Relaxed structures from a DFT study of a Si dangling bond (backed by two Si and one O) near the interface of SiO2 on Si0.75Ge0.25(001) strained to Si

They can include metastable forms and reference structures, such as a clean host or a free molecule. Learned potentials proposed many of the starting structures, and made any amorphous part.

A reaction's end (Ge20H6O69Si113, charge -1, net moment 1 μB), relaxed in HSE06:
208
Lattice="10.8886 0 0 0 10.8886 0 0.5327 0.1803 30.2467" pbc="T T T"
O 2.836 8.201 0.168
O 8.339 2.721 0.271
Si 1.682 7.109 0.627
Si 1.31 1.286 0.736
Si 4.427 4.133 0.661
Si 3.953 9.32 0.662
Si 7.266 1.577 0.791
Si 7.484 7.391 0.805
Si 9.17 9.117 0.777
Si 9.453 3.783 0.872
Si 2.839 5.428 1.871
Si 2.837 0.034 1.997
Si 8.341 5.528 2.001
Si 0.114 8.208 1.99
Si 5.599 8.211 1.966
Si 5.696 2.779 2.074
Si 8.307 10.857 2.116
Si 0.063 2.606 2.194
Si 4.224 1.413 3.337
Si 1.524 4.071 3.325
Si 4.22 6.791 3.28
Si 7.016 4.156 3.418
Si 9.717 6.816 3.396
Si 1.487 9.552 3.368
Si 6.871 9.556 3.424
Si 9.622 1.288 3.539
Si 2.891 2.767 4.714
Si 2.887 8.176 4.664
Si 8.313 8.194 4.71
Si 8.322 2.765 4.787
Ge 0.154 5.406 4.766
Ge 5.543 5.452 4.757
Ge 5.515 10.913 4.795
Ge 0.132 10.822 4.853
Ge 1.551 6.835 6.138
Si 4.162 9.501 6.149
Ge 1.534 1.404 6.159
Ge 6.941 1.416 6.183
Si 4.197 4.08 6.164
Si 9.67 4.059 6.188
Ge 6.962 6.851 6.155
Si 9.614 9.476 6.198
Si 5.548 2.76 7.548
Si 2.877 5.44 7.542
Si 8.312 5.425 7.519
Si 5.545 8.197 7.528
Si 11.004 8.151 7.525
Si 2.853 10.868 7.531
Si 8.298 10.881 7.543
Si 11.016 2.727 7.557
Si 4.186 1.383 8.864
Si 9.636 1.373 8.906
Si 1.52 4.065 8.888
Si 6.957 4.079 8.889
Si 4.204 6.835 8.902
Si 9.65 6.794 8.874
Si 1.483 9.507 8.875
Si 6.922 9.532 8.889
Si 8.295 8.159 10.205
Si 2.881 2.734 10.258
Si 8.299 2.743 10.277
Ge 5.569 5.431 10.273
Ge 11 5.399 10.258
Si 2.848 8.198 10.26
Ge 10.988 10.849 10.276
Ge 5.522 10.906 10.258
Si 9.59 9.464 11.633
Ge 1.528 1.364 11.662
Ge 6.891 1.415 11.696
Si 4.214 4.06 11.679
Si 9.649 4.059 11.688
Ge 1.512 6.791 11.665
Ge 6.972 6.829 11.681
Si 4.155 9.564 11.668
Si 11.027 2.713 13.021
Si 2.909 5.419 13.049
Si 10.926 8.103 12.992
Si 5.54 8.231 12.974
Si 8.222 10.809 12.97
Si 5.521 2.777 13.145
Si 8.327 5.421 13.074
Si 2.85 10.895 13.116
Si 9.604 1.281 14.226
Si 4.256 6.881 14.349
Si 1.412 9.428 14.3
Si 1.545 4.046 14.377
Si 6.864 9.518 14.403
Si 4.168 1.414 14.539
Si 6.966 4.128 14.476
Si 9.63 6.798 14.471
Si 10.88 10.743 15.565
Si 8.362 2.64 15.663
Si 2.797 8.15 15.681
Ge 11.079 5.405 15.775
Ge 5.758 5.734 15.819
Si 8.244 8.204 15.778
Si 3.003 2.966 15.917
Ge 5.565 10.908 15.88
O 1.042 0.853 16.329
Si 10.058 3.615 16.937
Si 7.288 1.158 17.119
Si 4.19 4.593 17.051
Si 1.8 6.562 17.09
Si 3.95 9.6 17.079
Si 9.39 9.743 17.054
Si 0.788 2.011 17.427
O 2.295 2.621 17.417
Ge 6.919 7.171 17.488
O 3.011 5.595 17.624
O 8.354 10.899 17.619
H 3.021 10.522 17.787
O 5.007 3.974 18.32
H 9.621 3.991 18.294
O 6.798 2.018 18.42
O 1.083 7.201 18.406
O 9.975 8.954 18.372
Si 5.327 8.563 18.606
O 11.185 1.274 18.781
Si 6.305 3.407 19.08
O 7.53 4.476 19.146
Si 10.617 7.674 19.133
O 9.576 6.421 19.187
Si 7.996 6.027 19.371
O 5.918 9.856 19.455
O 4.754 7.543 19.769
Si 10.907 1.27 20.362
O 5.822 3.113 20.579
O 11.037 8.162 20.618
O 9.321 1.207 20.737
O 0.655 2.624 20.938
Si 5.63 10.418 20.947
O 4.638 0.798 21.013
O 7.745 6.324 20.965
O 0.686 10.8 20.954
O 3.245 2.977 21.252
Si 4.57 7.684 21.373
Si 4.707 2.353 21.453
Si 10.921 9.454 21.577
O 7.03 10.906 21.563
O 1.592 4.979 21.663
O 3.051 7.273 21.734
Si 8.585 0.261 21.837
Si 1.778 3.361 21.818
O 4.926 9.215 21.782
O 9.342 9.722 21.831
O 5.54 6.707 22.207
Si 7.03 6.126 22.408
Si 2.334 6.093 22.57
O 6.98 4.57 22.87
O 5.215 2.54 22.979
O 0.77 9.175 22.976
O 8.732 0.941 23.285
O 1.533 2.837 23.321
O 3.473 5.272 23.369
O 7.741 6.966 23.598
O 1.34 6.725 23.665
Si 6.202 3.508 23.822
H 1.97 3.256 24.066
Si 0.668 8.101 24.172
O 10.029 7.789 24.506
Si 8.095 1.218 24.733
O 7.211 2.568 24.657
O 5.332 4.349 24.895
Si 3.926 5.129 24.902
Si 8.597 7.243 24.944
O 7.191 10.824 25.177
O 1.387 8.683 25.474
O 2.746 4.233 25.565
O 4.076 6.581 25.572
O 9.332 1.474 25.738
O 8.755 5.848 25.761
O 7.95 8.388 25.898
O 5.442 8.846 25.978
H 2.858 10.63 26.119
Si 6.884 9.578 26.176
O 0.771 2.708 26.409
Si 4.548 7.673 26.671
Si 2.152 9.466 26.663
Si 10.163 2.256 26.876
Si 2.042 3.589 26.872
O 9.367 3.634 27.212
Si 8.988 5.214 27.236
O 3.237 8.406 27.275
O 3.136 2.65 27.587
O 5.315 4.169 27.667
O 6.925 10.206 27.672
O 1.629 4.798 27.842
O 5.399 6.847 27.781
O 1.081 9.974 27.761
O 10.2 6.045 27.942
O 5.375 1.466 28.003
O 10.344 1.195 28.088
O 7.613 5.394 28.053
Si 4.584 2.847 28.275
Si 6.035 5.465 28.35
Si 6.162 0.255 28.755
Si 0.588 5.55 28.822
Si 11.035 10.79 28.803
O 9.945 9.774 29.442
O 1.4 6.744 29.539
H 7.735 7.327 29.617
O 5.119 10.216 29.569
O 7.232 0.963 29.722
O 4.428 3.16 29.851
O 10.912 4.481 29.876
O 5.79 5.38 29.95
H 2.401 2.431 30.035
O 1.007 0.391 30.067

A reaction's end (Ge20H6O69Si113, charge -1, net moment 1 μB), relaxed in HSE06:
208
Lattice="10.8886 0 0 0 10.8886 0 0.5327 0.1803 30.2467" pbc="T T T"
O 2.826 8.214 0.198
O 8.344 2.704 0.286
Si 1.482 1.383 0.365
Si 1.679 7.116 0.644
Si 4.409 4.148 0.659
Si 3.902 9.375 0.705
Si 7.251 1.56 0.813
Si 9.258 3.946 0.785
Si 7.419 7.468 0.79
Si 9.159 9.128 0.762
H 10.147 3.416 1.919
Si 2.852 5.438 1.889
Si 2.74 0.118 1.977
Si 8.224 5.618 2.008
Si 0.1 8.214 1.986
Si 5.564 8.264 1.988
Si 5.668 2.77 2.067
Si 8.329 10.858 2.122
Si 0.471 2.277 2.264
Si 4.215 1.385 3.333
Si 4.232 6.796 3.294
Si 1.599 4.035 3.354
Si 6.997 4.141 3.412
Si 9.721 6.803 3.38
Si 1.497 9.552 3.358
Si 6.895 9.555 3.437
Si 9.679 1.273 3.523
Ge 0.159 5.369 4.737
Si 2.887 8.169 4.663
Si 8.328 8.178 4.713
Si 2.949 2.75 4.756
Si 8.36 2.766 4.751
Ge 5.549 5.446 4.769
Ge 5.528 10.907 4.794
Ge 0.147 10.79 4.869
Ge 1.555 6.811 6.12
Si 4.171 9.492 6.146
Ge 1.55 1.389 6.162
Ge 6.971 1.415 6.158
Si 9.682 4.049 6.184
Si 4.229 4.074 6.199
Ge 6.976 6.841 6.16
Si 9.624 9.455 6.21
Si 2.882 5.432 7.545
Si 8.328 5.414 7.52
Si 0.133 8.127 7.524
Si 5.553 8.189 7.525
Si 2.869 10.857 7.534
Si 8.307 10.874 7.537
Si 0.14 2.714 7.553
Si 5.589 2.748 7.554
Si 4.207 1.375 8.86
Si 9.648 1.362 8.903
Si 1.529 4.053 8.888
Si 6.982 4.071 8.898
Si 4.212 6.828 8.902
Si 9.664 6.782 8.877
Si 1.498 9.492 8.873
Si 6.931 9.525 8.886
Si 8.305 8.151 10.202
Si 2.897 2.724 10.254
Si 8.318 2.732 10.283
Ge 5.58 5.422 10.271
Ge 11.012 5.388 10.261
Si 2.861 8.189 10.265
Ge 11.002 10.838 10.272
Ge 5.535 10.897 10.261
Si 9.601 9.457 11.63
Ge 1.542 1.354 11.658
Ge 6.903 1.406 11.697
Si 9.664 4.05 11.694
Si 4.226 4.052 11.678
Ge 1.524 6.781 11.667
Ge 6.981 6.821 11.679
Si 4.167 9.557 11.671
Si 11.043 2.702 13.023
Si 10.936 8.095 12.991
Si 5.552 8.222 12.975
Si 8.233 10.8 12.97
Si 5.532 2.769 13.145
Si 2.921 5.411 13.05
Si 8.336 5.415 13.074
Si 2.861 10.887 13.118
Si 9.615 1.273 14.225
Si 1.421 9.421 14.299
Si 1.557 4.038 14.379
Si 4.266 6.874 14.351
Si 6.875 9.51 14.404
Si 4.178 1.408 14.54
Si 6.974 4.122 14.476
Si 9.639 6.791 14.471
Si 10.889 10.736 15.565
Si 8.371 2.633 15.66
Si 2.804 8.142 15.681
Ge 11.089 5.399 15.773
Ge 5.767 5.727 15.821
Si 8.253 8.196 15.78
Si 3.013 2.958 15.921
Ge 5.575 10.902 15.879
O 1.051 0.849 16.326
Si 10.066 3.611 16.933
Si 7.297 1.153 17.118
Si 4.198 4.588 17.054
Si 1.807 6.555 17.093
Si 3.957 9.595 17.075
Si 9.399 9.738 17.054
Si 0.793 2.005 17.425
O 2.301 2.613 17.419
Ge 6.928 7.164 17.491
O 3.019 5.59 17.625
O 8.363 10.893 17.618
H 3.028 10.517 17.783
O 5.017 3.971 18.322
H 9.624 3.992 18.287
O 6.808 2.015 18.418
O 1.086 7.192 18.409
O 9.982 8.947 18.372
Si 5.332 8.557 18.603
O 11.179 1.265 18.773
Si 6.315 3.402 19.082
Si 10.622 7.668 19.137
O 7.54 4.47 19.152
O 9.58 6.418 19.198
Si 8 6.023 19.381
O 5.921 9.853 19.448
O 4.758 7.539 19.767
Si 10.903 1.27 20.355
O 5.829 3.106 20.58
O 11.04 8.164 20.619
O 9.318 1.211 20.736
O 0.653 2.627 20.919
Si 5.627 10.419 20.938
O 4.632 0.797 20.998
O 7.744 6.317 20.975
O 0.683 10.802 20.951
O 3.244 2.978 21.23
Si 4.702 2.351 21.443
Si 4.567 7.686 21.37
O 1.595 4.982 21.634
Si 10.917 9.458 21.575
O 7.025 10.908 21.554
O 3.045 7.28 21.725
Si 8.578 0.264 21.833
Si 1.778 3.365 21.797
O 4.921 9.219 21.774
O 9.337 9.725 21.824
O 5.536 6.714 22.21
Si 7.022 6.127 22.417
Si 2.322 6.096 22.551
O 6.958 4.573 22.883
O 5.197 2.536 22.972
O 0.761 9.183 22.976
O 8.714 0.941 23.283
O 1.531 2.845 23.302
O 3.458 5.283 23.363
O 1.305 6.718 23.63
O 7.734 6.966 23.608
Si 6.176 3.505 23.825
H 1.946 3.282 24.051
Si 0.659 8.098 24.162
O 10.02 7.805 24.514
Si 8.076 1.218 24.732
O 7.185 2.564 24.656
O 5.295 4.335 24.897
Si 3.9 5.136 24.898
Si 8.59 7.251 24.953
O 7.179 10.823 25.184
O 1.409 8.652 25.455
O 2.699 4.266 25.558
O 4.07 6.584 25.569
O 9.314 1.485 25.729
O 8.76 5.855 25.769
O 7.939 8.39 25.91
O 5.431 8.846 25.982
H 2.85 10.617 26.118
Si 6.869 9.58 26.188
O 0.757 2.702 26.396
Si 4.54 7.67 26.675
Si 2.143 9.449 26.655
Si 10.152 2.25 26.872
Si 2.027 3.582 26.862
O 9.367 3.634 27.223
Si 8.989 5.215 27.239
O 3.229 8.397 27.285
O 3.146 2.646 27.533
O 5.321 4.164 27.674
O 1.041 9.947 27.724
O 6.897 10.211 27.682
O 5.398 6.841 27.779
O 1.613 4.762 27.869
O 5.367 1.48 28.046
O 10.201 6.039 27.958
O 10.327 1.181 28.073
O 7.618 5.394 28.064
Si 4.558 2.856 28.284
Si 6.035 5.462 28.353
Si 6.144 0.256 28.779
Si 0.593 5.549 28.833
Si 11.02 10.77 28.786
O 9.92 9.758 29.42
O 1.416 6.731 29.548
H 7.685 7.352 29.611
O 5.107 10.223 29.601
O 7.237 0.948 29.738
O 4.355 3.217 29.843
O 10.889 4.506 29.917
O 0.992 0.354 30.048
O 5.801 5.381 29.956
